DFT results

- MgAgIn$_{3}$Bi$_{4}$ (space group P-43m): r2SCAN+rVV10 shear modulus 12 GPa, Young's modulus 33 GPa
- MgNiCo3O8 (space group R-3m): r2SCAN+U shear modulus 63 GPa, Young's modulus 159 GPa
- In7P5S3 (space group R3m): r2SCAN+rVV10 shear modulus 27 GPa, Young's modulus 70 GPa
- NbCr3C3 (space group R3m): r2SCAN shear modulus 96 GPa, Young's modulus 244 GPa
- Si2O3NH (space group P21): r2SCAN+rVV10 shear modulus 45 GPa, Young's modulus 88 GPa
- ZrCrSi (space group P-62m), treated as non-magnetic: r2SCAN shear modulus 83 GPa, Young's modulus 215 GPa
- Ni$_{4}$Pd (space group Immm): r2SCAN+rVV10 shear modulus 93 GPa, Young's modulus 245 GPa
- HgNi$_{6}$O$_{7}$ (space group P-3m1): r2SCAN+U shear modulus 38 GPa, Young's modulus 106 GPa
- NaLaTaMoO$_{6}$ (space group P2$_{1}$): r2SCAN shear modulus 74 GPa, Young's modulus 192 GPa
- BaBe$_{3}$O$_{4}$ (space group P-62c): r2SCAN shear modulus 82 GPa, Young's modulus 207 GPa
- NbMn2Ga5 (space group P4/mmm): r2SCAN shear modulus 81 GPa, Young's modulus 199 GPa
- Sr$_{4}$RuO$_{6}$ (space group R-3c): r2SCAN shear modulus 56 GPa, Young's modulus 143 GPa
- Mo2Mn4Zn4GaAl2B2 (space group Cmmm): r2SCAN shear modulus 79 GPa, Young's modulus 196 GPa
- TiCrB$_{4}$ (space group R-3m): r2SCAN shear modulus 249 GPa, Young's modulus 561 GPa
- Mg$_{6}$HgO$_{8}$ (space group Fm-3m): r2SCAN shear modulus 94 GPa, Young's modulus 228 GPa
- Rb$_{6}$Cu$_{4}$Pd$_{5}$S$_{12}$ (space group C2/m): r2SCAN+rVV10 shear modulus 10 GPa, Young's modulus 27 GPa
- Ti$_{2}$Mn$_{3}$Si (space group P6$_{3}$/mmc): PBEsol shear modulus 109 GPa, Young's modulus 282 GPa
- NiGa (space group P2$_{1}$3): PBEsol shear modulus 69 GPa, Young's modulus 182 GPa
- Mn$_{2}$Fe$_{2}$AlB$_{4}$ (space group Immm): PBEsol shear modulus 153 GPa, Young's modulus 381 GPa
- BiMnO3 (space group R3): r2SCAN+U shear modulus 51 GPa, Young's modulus 134 GPa
- AuAg3K2Te3 (space group C2/m): r2SCAN+rVV10 shear modulus 8.4 GPa, Young's modulus 23 GPa
- MnTi3C4 (space group Cmmm): r2SCAN shear modulus 199 GPa, Young's modulus 474 GPa
- Zn5FeScO8 (space group R3m): r2SCAN+U shear modulus 53 GPa, Young's modulus 143 GPa
- CuPdO$_{2}$ (space group P4$_{2}$/mmc): r2SCAN+U shear modulus 30 GPa, Young's modulus 85 GPa
- Sc6Ni8Ir8Si7 (space group Fm-3m): r2SCAN shear modulus 72 GPa, Young's modulus 194 GPa
- Nb$_{12}$CrGa$_{5}$C$_{6}$ (space group P-62m): r2SCAN shear modulus 98 GPa, Young's modulus 249 GPa
- FePdF$_{5}$ (space group C2/c): r2SCAN+U shear modulus 33 GPa, Young's modulus 81 GPa
- AlSbO$_{4}$ (aluminum antimonate) (space group Cmmm): r2SCAN shear modulus 135 GPa, Young's modulus 337 GPa
- Hf$_{6}$MnCo$_{9}$Si$_{2}$ (space group P-3m1): r2SCAN shear modulus 90 GPa, Young's modulus 232 GPa
- ordered ScVSn$_{0.5}$Ge$_{0.5}$ (space group I4mm): PBEsol shear modulus 35 GPa, Young's modulus 95 GPa
- Tl4SnS3 (space group P21/c): r2SCAN+rVV10 shear modulus 7 GPa, Young's modulus 18 GPa
- Ca$_{3}$MgSe$_{4}$ (space group Pm-3m): r2SCAN+rVV10 shear modulus 38 GPa, Young's modulus 94 GPa